formula & system & functional & remark & result \\
\hline
a regular C-O bond near the interface of SiO2 on 4H-SiC(1-100) & 0.4 Å into the amorphous SiO2 from interface 1, total charge 0, reaction: C-O + HF → C-F + H-O & r2SCAN meta-GGA & one path at one site in one model; may include a change elsewhere in the stack; not checked against measurements & energy barrier from the initial state to the transition state 1.86 eV; energy of the transition state relative to the final state 0.75 eV; ΔE = E$_{final}$ − E$_{initial}$ 1.11 eV \\
a Si dangling bond (backed by three O) near the interface of SiO2 on Si(001) (model 4) & 3.3 Å into the amorphous SiO2 from interface 1, total charge 0, reaction: Si• + HF → Si-F + H & r2SCAN+rVV10 & one path at one site in one model; the released atom ends up bonded, not free; the reactants have a lower arrangement; not checked against measurements & energy barrier from the initial state to the transition state 0.56 eV \\